r²SCAN+SOC gives holes in delta-Sb$_2$Te (remark: The undoped crystal's own electrons and holes change the coefficient by 10 μV/K or more up to 10¹⁹ per cm³ at 300 K, up to 10²⁰ at 600 K and up to 10²⁰ at 900 K, and the second set's often at heavier doping and lower temperature too. Those values, of which some even have their sign reversed, hang on the gap, and on giving electrons and holes the same relaxation time. r2SCAN usually makes a gap too narrow) a Seebeck coefficient (1e+18 cm⁻³ doping, 900 K) of -6 μV/K, a Seebeck coefficient (1e+19 cm⁻³ doping, 900 K) of 1 μV/K, a Seebeck coefficient (1e+20 cm⁻³ doping, 900 K) of 58 μV/K and a Seebeck coefficient (1e+21 cm⁻³ doping, 900 K) of 55 μV/K.
r²SCAN+SOC gives n-type conduction in AlSb in #136 (remark: The undoped crystal's own electrons and holes change the coefficient by 10 μV/K or more up to 10¹⁸ per cm³ at 900 K, and the second set's often at heavier doping and lower temperature too. Those values hang on the gap, and on giving electrons and holes the same relaxation time. r2SCAN usually makes a gap too narrow. HSE06 gives these bands a gap of 1.12 eV) a Seebeck coefficient (1e+18 cm⁻³ doping, 900 K) of -555 μV/K, a Seebeck coefficient (1e+19 cm⁻³ doping, 900 K) of -378 μV/K, a Seebeck coefficient (1e+20 cm⁻³ doping, 900 K) of -210 μV/K and a Seebeck coefficient (1e+21 cm⁻³ doping, 900 K) of -115 μV/K.
r²SCAN+SOC predicts that electrons in Sr2ZnSbP in Cmc21 (remark: The undoped crystal's own electrons and holes change the coefficient by 10 μV/K or more up to 10¹⁹ per cm³ at 600 K and up to 10¹⁹ at 900 K, and the second set's often at heavier doping and lower temperature too. Those values, of which some even have their sign reversed, hang on the gap, and on giving electrons and holes the same relaxation time. r2SCAN usually makes a gap too narrow. HSE06 gives these bands a gap of 0.62 eV) has a Seebeck coefficient (1e+18 cm⁻³ doping, 900 K) of 72 μV/K, a Seebeck coefficient (1e+19 cm⁻³ doping, 900 K) of -124 μV/K, a Seebeck coefficient (1e+20 cm⁻³ doping, 900 K) of -202 μV/K and a Seebeck coefficient (1e+21 cm⁻³ doping, 900 K) of -57 μV/K.
r²SCAN+SOC gives n-type conduction in TmMgGa in #189 (remark: The undoped crystal's own electrons and holes change the coefficient by 10 μV/K or more up to 10²¹ per cm³ at 300 K, up to 10²¹ at 600 K and up to 10²¹ at 900 K, and the second set's often at heavier doping and lower temperature too. Those values hang on the overlap, and on giving electrons and holes the same relaxation time. r2SCAN can close a real gap. In the DFT code and without spin-orbit coupling, HSE06 gives these bands no gap) a Seebeck coefficient (1e+18 cm⁻³ doping, 900 K) of -38 μV/K, a Seebeck coefficient (1e+19 cm⁻³ doping, 900 K) of -39 μV/K, a Seebeck coefficient (1e+20 cm⁻³ doping, 900 K) of -42 μV/K and a Seebeck coefficient (1e+21 cm⁻³ doping, 900 K) of -55 μV/K.
r²SCAN+SOC predicts that holes in beta′-As$_2$Te$_3$ (remark: The undoped crystal's own electrons and holes change the coefficient by 10 μV/K or more up to 10¹⁹ per cm³ at 600 K and up to 10²⁰ at 900 K, and the second set's often at heavier doping and lower temperature too. Those values, of which some even have their sign reversed, hang on the gap, and on giving electrons and holes the same relaxation time. r2SCAN usually makes a gap too narrow. In the DFT code and without spin-orbit coupling, HSE06 gives these bands a gap of 0.62 eV) has a Seebeck coefficient (1e+18 cm⁻³ doping, 900 K) of -5 μV/K, a Seebeck coefficient (1e+19 cm⁻³ doping, 900 K) of 64 μV/K, a Seebeck coefficient (1e+20 cm⁻³ doping, 900 K) of 234 μV/K and a Seebeck coefficient (1e+21 cm⁻³ doping, 900 K) of 113 μV/K.
HSE06+SOC gives holes in SrSc$_2$O$_4$ in #227 a Seebeck coefficient (1e+18 cm⁻³ doping, 900 K) of 835 μV/K, a Seebeck coefficient (1e+19 cm⁻³ doping, 900 K) of 637 μV/K, a Seebeck coefficient (1e+20 cm⁻³ doping, 900 K) of 438 μV/K and a Seebeck coefficient (1e+21 cm⁻³ doping, 900 K) of 241 μV/K.
r²SCAN+SOC gives n-type conduction in LiYMo$_2$O$_8$ in #2 (remark: The electrons are so heavy that they may hop rather than move in bands, which the calculation assumes) a Seebeck coefficient (1e+18 cm⁻³ doping, 900 K) of -839 μV/K, a Seebeck coefficient (1e+19 cm⁻³ doping, 900 K) of -641 μV/K, a Seebeck coefficient (1e+20 cm⁻³ doping, 900 K) of -442 μV/K and a Seebeck coefficient (1e+21 cm⁻³ doping, 900 K) of -241 μV/K.
r²SCAN+SOC gives n-type conduction in ZnInAlSe$_4$ in #82 a Seebeck coefficient (1e+18 cm⁻³ doping, 900 K) of -440 μV/K, a Seebeck coefficient (1e+19 cm⁻³ doping, 900 K) of -249 μV/K and a Seebeck coefficient (1e+20 cm⁻³ doping, 900 K) of -113 μV/K.
HSE06+SOC predicts that n-type conduction in HgGeTe in #156 has a Seebeck coefficient (1e+18 cm⁻³ doping, 900 K) of -14 μV/K, a Seebeck coefficient (1e+19 cm⁻³ doping, 900 K) of -14 μV/K, a Seebeck coefficient (1e+20 cm⁻³ doping, 900 K) of -14 μV/K and a Seebeck coefficient (1e+21 cm⁻³ doping, 900 K) of -14 μV/K.
HSE06+SOC gives holes in LiBa$_2$GaS$_4$ in #11 a Seebeck coefficient (1e+18 cm⁻³ doping, 900 K) of 676 μV/K, a Seebeck coefficient (1e+19 cm⁻³ doping, 900 K) of 478 μV/K, a Seebeck coefficient (1e+20 cm⁻³ doping, 900 K) of 282 μV/K and a Seebeck coefficient (1e+21 cm⁻³ doping, 900 K) of 108 μV/K.
HSE06+SOC gives n-type conduction in BaSi$_7$N$_{10}$ in #7 a Seebeck coefficient (1e+18 cm⁻³ doping, 900 K) of -606 μV/K, a Seebeck coefficient (1e+19 cm⁻³ doping, 900 K) of -408 μV/K, a Seebeck coefficient (1e+20 cm⁻³ doping, 900 K) of -215 μV/K and a Seebeck coefficient (1e+21 cm⁻³ doping, 900 K) of -67 μV/K.
r²SCAN+SOC gives n-type conduction in BaCaGa$_4$O$_8$ in #44 a Seebeck coefficient (1e+18 cm⁻³ doping, 900 K) of -511 μV/K, a Seebeck coefficient (1e+19 cm⁻³ doping, 900 K) of -315 μV/K and a Seebeck coefficient (1e+20 cm⁻³ doping, 900 K) of -138 μV/K.
r²SCAN+SOC predicts that electrons in Nb2O3 in C2/c (remark: The undoped crystal's own electrons and holes change the coefficient by 10 μV/K or more up to 10²¹ per cm³ at 300 K, up to 10²¹ at 600 K and up to 10²¹ at 900 K, and the second set's often at heavier doping and lower temperature too. Those values, of which some even have their sign reversed, hang on the overlap, and on giving electrons and holes the same relaxation time. r2SCAN can close a real gap. HSE06 gives these bands no gap) has a Seebeck coefficient (1e+18 cm⁻³ doping, 900 K) of -1 μV/K, a Seebeck coefficient (1e+19 cm⁻³ doping, 900 K) of -1 μV/K, a Seebeck coefficient (1e+20 cm⁻³ doping, 900 K) of -2 μV/K and a Seebeck coefficient (1e+21 cm⁻³ doping, 900 K) of -6 μV/K.
r²SCAN+SOC predicts that n-type conduction in Lu$_2$Zr$_2$O$_7$ in #12 has a Seebeck coefficient (1e+18 cm⁻³ doping, 900 K) of -550 μV/K, a Seebeck coefficient (1e+19 cm⁻³ doping, 900 K) of -353 μV/K, a Seebeck coefficient (1e+20 cm⁻³ doping, 900 K) of -169 μV/K and a Seebeck coefficient (1e+21 cm⁻³ doping, 900 K) of -63 μV/K.
HSE06+SOC predicts that holes in AgPN$_2$ in #122 has a Seebeck coefficient (1e+18 cm⁻³ doping, 900 K) of 823 μV/K, a Seebeck coefficient (1e+19 cm⁻³ doping, 900 K) of 624 μV/K, a Seebeck coefficient (1e+20 cm⁻³ doping, 900 K) of 428 μV/K and a Seebeck coefficient (1e+21 cm⁻³ doping, 900 K) of 240 μV/K.
HSE06+SOC gives n-type conduction in Bi$_6$GeTe$_{10}$ in #166 a Seebeck coefficient (1e+18 cm⁻³ doping, 900 K) of -13 μV/K, a Seebeck coefficient (1e+19 cm⁻³ doping, 900 K) of -39 μV/K and a Seebeck coefficient (1e+20 cm⁻³ doping, 900 K) of -114 μV/K.